YNb(PO4)2(SO4) (Cc, monoclinic) / r²SCAN + SOC / r2SCAN gap with the coupling 2.95 eV
ZrHTeCl (R3m, rhombohedral) / r²SCAN + SOC / r2SCAN gap with the coupling 1.59 eV
C10H10Cl4N6Zn (Cmc21, orthorhombic) / r²SCAN + SOC / r2SCAN gap with the coupling 3.37 eV
Sr3Al2WO9 (P-3m1, trigonal) / r²SCAN + SOC / r2SCAN gap with the coupling 2.37 eV
C8H10N2O7S (P-1) / r²SCAN + SOC / r2SCAN gap with the coupling 3.37 eV
RbMgAsCl6 (P312) / r²SCAN + SOC / r2SCAN gap with the coupling 3.76 eV
Na2TlSbS4 (P-421c, tetragonal) / r²SCAN + SOC / r2SCAN gap with the coupling 2.14 eV
K4TlCl5 (I4/m, tetragonal) / r²SCAN + SOC / r2SCAN gap with the coupling 3.95 eV